r²SCAN ΔSCF gives a Ga atom (neighbours O at 1.84, 1.86, 1.99, 2.01 and 2.11 Å; nearest metal Ga at 2.83 Å; 3.4 Å from the defect) at interstitial H (charge +1; as a hydroxyl; nearest metals Ga at 2.4 Å, Ga at 2.6 Å, Ga at 2.6 Å, Ga at 2.8 Å and Ga at 3.4 Å) in a-Ga-Zn-O (cation ratio Ga:Zn = 5:1) (remark: not checked against measurements; a learned potential made the glass; includes a lasting rearrangement of the glass; without the cell's charged background, about 0.2 eV higher per unit of positive charge) a ΔBE(Ga 2p) relative to the Ga mean in the defect-free film of -0.02 eV. r²SCAN+rVV10 gives a slab model of the orthorhombic Pca21 HfO2 (001) surface (free-standing, 6 cation layers) (bulk P ∥ c, 2 H2O/face taken up in a 26 Å² cell, P+ and P− faces as cut) (remark: not checked against measurements; the film left that phase as it relaxed, and what it became depends on the search) a deviation of the cation interplanar spacing d_1,2 from its bulk value (planes indexed from the surface with positive polarization charge) of -8.2 %, a deviation of the cation interplanar spacing d_2,3 from its bulk value (planes indexed from the surface with positive polarization charge) of 11.9 %, a deviation of the cation interplanar spacing d_3,4 from its bulk value (planes indexed from the surface with positive polarization charge) of -8.8 %, a deviation of the cation interplanar spacing d_4,5 from its bulk value (planes indexed from the surface with positive polarization charge) of 11.9 % and a deviation of the cation interplanar spacing d_5,6 from its bulk value (planes indexed from the surface with positive polarization charge) of -8.2 %.